CoTi2Si2 (P4/mbm) was studied in PET-OMat-S (machine-learned potential), where its bulk modulus equals 163 GPa.

Within r²SCAN, La4PdPSe2 (P2/m) is found to have a bulk modulus of 69 GPa.

CuGe2As3 (Imm2) was studied in PET-OMAD-S (machine-learned potential), where its bulk modulus equals 68 GPa.

TaSn3S6Se2 (Pm) was studied in rVV10, where its bulk modulus equals 34 GPa.

Ir2Pd3 (R-3m) was studied in SevenNet-l3i5 (machine-learned potential), where its bulk modulus equals 214 GPa.

Within GGA-PBEsol, V8W (I4/mmm) is found to have a bulk modulus of 209 GPa.

YScN2 (C2/m) was studied in GGA-PBEsol, where its bulk modulus equals 187 GPa.

SrCrMn2F8 (Cmmm) was studied in GGA-PBEsol (remark: not the ground state), where its bulk modulus equals 70 GPa.

Within HISS, La4SnPbO10 (P2/m) is found to have a bulk modulus of 166 GPa.

Within r²SCAN, Zr2Ir2SiGe (Pmn21) is found to have a bulk modulus of 207 GPa.

Within PET-OMat-S (machine-learned potential), Y5Au4Al (P4/mmm) is found to have a bulk modulus of 76 GPa.

Within GGA-PBEsol, YTiF6 (Fm-3m) is found to have a bulk modulus of 90 GPa.

Within GGA-PBEsol, SrCo5P2 (Immm) is found to have a bulk modulus of 162 GPa.

Within GGA-PBEsol, Al5P3AsSb (R3m) is found to have a bulk modulus of 75 GPa.

Nb6CuP2 (P-62m) was studied in MACE-MPA-0 (machine-learned potential), where its bulk modulus equals 203 GPa.

HfZrCN (I-4m2) was studied in PET-OMat-S (machine-learned potential), where its bulk modulus equals 239 GPa.

Hg2GePbP4 (I-4) was studied in r²SCAN, where its bulk modulus equals 65 GPa.

Within r²SCAN, ordered MgSe0.5S0.5 (P-4m2) is found to have a bulk modulus of 55 GPa.

Within rVV10, HfZrTi2S4Se4 (C2/m) is found to have a bulk modulus of 38 GPa.

BaMgAuSiGe (C2221) was studied in PET-MAD-S 1.6 (machine-learned potential), where its bulk modulus equals 60 GPa.

PtCuAl (F-43m) was studied in GGA-PBEsol, where its bulk modulus equals 143 GPa.

K2SnSeTe (P21/m) was studied in PET-OMat-S (machine-learned potential), where its bulk modulus equals 12 GPa.

Within SevenNet-0 (machine-learned potential), Tc2PdPtO8 (P-1) is found to have a bulk modulus of 200 GPa.

Li2TeCl6 (P-31m) was studied in SevenNet-0+D3(BJ) (machine-learned potential), where its bulk modulus equals 16 GPa.

CsLaTe2 (P63/mmc) was studied in GGA-PBEsol, where its bulk modulus equals 26 GPa.

cesium trifluorostannate (Pnma) was studied in PET-MAD-S 1.6 (machine-learned potential), where its bulk modulus equals 19 GPa.

Within PET-MAD-S 1.6 (machine-learned potential), HfZr3Mo2Si4 (Amm2) is found to have a bulk modulus of 160 GPa.

Within EAM (force field), Co2Ni3 (I4/mmm) is found to have a bulk modulus of 188 GPa.

Within HSE, SrPdP (Amm2) is found to have a bulk modulus of 79 GPa.

Within MACE-MPA-0 (machine-learned potential), ordered Cd0.5Zn0.5Te (P3m1) is found to have a bulk modulus of 39 GPa.

Within GGA-PBEsol, MgGdAg (P-62m) (remark: not the ground state) is found to have a bulk modulus of 59 GPa.

TiMnIrZn (F-43m) was studied in GGA-PBEsol, where its bulk modulus equals 197 GPa.